When interstitial K in alpha-Al₂O₃ (in the lowest-lying minimum on its diffusion path) is calculated with DFT-HSE06 (remark: a rival form or path lies close; not checked against measurements), the P_min (q = +1, E_F at VBM), lowest principal value of the elastic dipole tensor P_ij (P > 0 for expansion) is 32.0 eV, the median eigenvalue of P_ij for q = +1 and E_F = E_v (positive = lattice expansion) is 36.9 eV and the elastic dipole tensor, max. principal value (q = +1, E_F at VBM, > 0 for expansion) is 50.5 eV. When a substitutional Mn impurity at the Y site in cubic Y₂O₃ (#206) (lowest-energy configuration for each charge state) is calculated with DFT-HSE06 (remark: the supercell may bias an open shell's anisotropy; not checked against measurements), the P_min (q = +1, E_F at VBM), lowest principal value of the elastic dipole tensor P_ij (P > 0 for expansion) is -17.9 eV, the median eigenvalue of P_ij for q = +1 and E_F = E_v (positive = lattice expansion) is -17.9 eV and the elastic dipole tensor, max. principal value (q = +1, E_F at VBM, > 0 for expansion) is -14.0 eV. We ran DFT-r2SCAN on a defect pair of a substitutional Al impurity at the Si site and interstitial O in β-Si₃N₄ (#176) (lowest-energy configuration for each charge state) (remark: the supercell may bias an open shell's anisotropy; not checked against measurements) and found that its lowest eigenvalue of the elastic dipole tensor in charge state 0 (positive for lattice expansion) is 9.3 eV, its second-largest principal component of the elastic dipole tensor for charge state 0 (positive if the defect expands the lattice) is 10.2 eV and its largest principal value of the elastic dipole tensor in charge state 0 (positive for lattice expansion) is 13.9 eV. We ran DFT-r2SCAN on a substitutional Ni impurity at the Al site in 2H-AlN (lowest-energy configuration for each charge state) (remark: not checked against measurements) and found that its P_min (q = -1, E_F at VBM), lowest principal value of the elastic dipole tensor P_ij (P > 0 for expansion) is -2.4 eV, its median eigenvalue of P_ij for q = -1 and E_F = E_v (positive = lattice expansion) is 7.5 eV and its elastic dipole tensor, max. principal value (q = -1, E_F at VBM, > 0 for expansion) is 9.8 eV. When a defect pair of interstitial H and interstitial H in c-BAs (lowest-energy configuration for each charge state) is calculated with DFT-r2SCAN (remark: not checked against measurements), the lowest eigenvalue of the elastic dipole tensor in charge state 0 (positive for lattice expansion) is 6.8 eV, the second-largest principal component of the elastic dipole tensor for charge state 0 (positive if the defect expands the lattice) is 6.8 eV and the largest principal value of the elastic dipole tensor in charge state 0 (positive for lattice expansion) is 17.0 eV. When a substitutional Fe impurity at the Ga site in monoclinic Ga₂O₃ (lowest-energy configuration for each charge state) is calculated with DFT-r2SCAN (remark: the spin is unsure; the supercell may bias an open shell's anisotropy; not checked against measurements), the P_min (q = +1, E_F at VBM), lowest principal value of the elastic dipole tensor P_ij (P > 0 for expansion) is -3.4 eV, the median eigenvalue of P_ij for q = +1 and E_F = E_v (positive = lattice expansion) is -2.3 eV and the elastic dipole tensor, max. principal value (q = +1, E_F at VBM, > 0 for expansion) is 3.2 eV. When a substitutional B impurity at the C site in 4H-SiC (lowest-energy configuration for each charge state) is calculated with DD-r2SCAN (remark: not checked against measurements), the lowest eigenvalue of the elastic dipole tensor in charge state 0 (positive for lattice expansion) is 0.6 eV, the second-largest principal component of the elastic dipole tensor for charge state 0 (positive if the defect expands the lattice) is 10.3 eV and the largest principal value of the elastic dipole tensor in charge state 0 (positive for lattice expansion) is 10.3 eV. We ran DFT-r2SCAN on a substitutional Sb impurity at the Si site in sinoite (Si₂N₂O) (lowest-energy configuration for each charge state) (remark: not checked against measurements) and found that its P_min (q = -1, E_F at VBM), lowest principal value of the elastic dipole tensor P_ij (P > 0 for expansion) is 2.8 eV, its median eigenvalue of P_ij for q = -1 and E_F = E_v (positive = lattice expansion) is 14.5 eV and its elastic dipole tensor, max. principal value (q = -1, E_F at VBM, > 0 for expansion) is 27.4 eV. We ran DFT-r2SCAN on a defect pair of a substitutional C impurity at the B site and a vacancy on the B sublattice in zinc-blende BN (lowest-energy configuration for each charge state) (remark: not checked against measurements) and found that its lowest eigenvalue of the elastic dipole tensor in charge state 0 (positive for lattice expansion) is -4.1 eV, its second-largest principal component of the elastic dipole tensor for charge state 0 (positive if the defect expands the lattice) is -3.2 eV and its largest principal value of the elastic dipole tensor in charge state 0 (positive for lattice expansion) is 6.2 eV. We ran DFT-r2SCAN on a defect pair of a substitutional Mg impurity at the Ga site and a substitutional O impurity at the N site in wurtzite GaN (#186) (lowest-energy configuration for each charge state) (remark: not checked against measurements) and found that its lowest eigenvalue of the elastic dipole tensor in charge state 0 (positive for lattice expansion) is 2.0 eV, its second-largest principal component of the elastic dipole tensor for charge state 0 (positive if the defect expands the lattice) is 3.4 eV and its largest principal value of the elastic dipole tensor in charge state 0 (positive for lattice expansion) is 3.4 eV. We ran DFT-HSE06 on B on Si's site next to a vacancy of O in HfSiO4 (I41/amd) (in its lowest form at each charge) (remark: the supercell may bias an open shell's anisotropy; not checked against measurements) and found that its P_min (q = +2, E_F at VBM), lowest principal value of the elastic dipole tensor P_ij (P > 0 for expansion) is -8.1 eV, its median eigenvalue of P_ij for q = +2 and E_F = E_v (positive = lattice expansion) is -3.4 eV and its elastic dipole tensor, max. principal value (q = +2, E_F at VBM, > 0 for expansion) is 5.7 eV. When a substitutional Ir atom in cubic diamond (C) (lowest-energy configuration for each charge state) is calculated with DD-r2SCAN, the lowest eigenvalue of the elastic dipole tensor in charge state 0 (positive for lattice expansion) is 37.2 eV, the second-largest principal component of the elastic dipole tensor for charge state 0 (positive if the defect expands the lattice) is 37.2 eV and the largest principal value of the elastic dipole tensor in charge state 0 (positive for lattice expansion) is 48.0 eV. We ran DFT-PBEsol on a substitutional Ag impurity at the Al site in L12 ScAl₃ (remark: not checked against measurements) and found that its minimum principal component of the elastic dipole tensor (positive = expansive) is -0.2 eV, its middle principal value of the elastic dipole tensor P_ij (positive = expands the crystal) is 1.6 eV and its elastic dipole tensor, max. principal value (> 0 for expansion) is 1.6 eV. When a defect pair of a substitutional Mn impurity at the Ti site and a vacancy on the Ti sublattice in C54 TiSi₂ (#70) (in the lowest-lying minimum on its diffusion path) is calculated with DFT-r2SCAN (remark: a rival form or path lies close; not checked against measurements), the minimum principal component of the elastic dipole tensor (positive = expansive) is -13.1 eV, the middle principal value of the elastic dipole tensor P_ij (positive = expands the crystal) is -9.5 eV and the elastic dipole tensor, max. principal value (> 0 for expansion) is -6.1 eV. When interstitial O next to interstitial O in HfZrO4 (Pc) (an ordered alloy, in its lowest form at each charge) is calculated with DFT-r2SCAN (remark: not checked against measurements), the lowest eigenvalue of the elastic dipole tensor in charge state 0 (positive for lattice expansion) is 11.4 eV, the second-largest principal component of the elastic dipole tensor for charge state 0 (positive if the defect expands the lattice) is 11.9 eV and the largest principal value of the elastic dipole tensor in charge state 0 (positive for lattice expansion) is 25.6 eV. We ran DD-r2SCAN on a defect pair of a substitutional F impurity at the O site and a vacancy on the O sublattice in HfO₂ (#29) (lowest-energy configuration for each charge state) (remark: not checked against measurements) and found that its P_min (q = +1, E_F at VBM), lowest principal value of the elastic dipole tensor P_ij (P > 0 for expansion) is -6.4 eV, its median eigenvalue of P_ij for q = +1 and E_F = E_v (positive = lattice expansion) is -3.2 eV and its elastic dipole tensor, max. principal value (q = +1, E_F at VBM, > 0 for expansion) is 2.2 eV.